With r²SCAN ΔSCF on r²SCAN+rVV10 geometries, we obtain for a surface Ni atom (bonded to 6 Si, and to Ti of the adsorbate; 1.5 Å below the adsorbate-free surface's top heavy atom; one of 2 alike) beside intact adsorbed TiI4 on clean NiSi(010) (Pnma setting, b the shortest axis) (adsorbed at an areal density of 0.89/nm²) (remark: its lab check passed, but had no case like this; the thin slab distorts; the surface is metastable, as it has a lower form; partly dissociated, with a bond stretched by over 18%; its calibration, in a metal, may not carry over; at best metastable, as a reacted form is lower) a core-level Ni 2p3/2 binding energy (from the Fermi level, calibrated to one measured line) of 853.31 eV.